First-principles data

Zr$_3$Ta$_2$HfN$_6$ (P-6m2)
functional: DFT-r2SCAN
formation energy: -1.6 eV/atom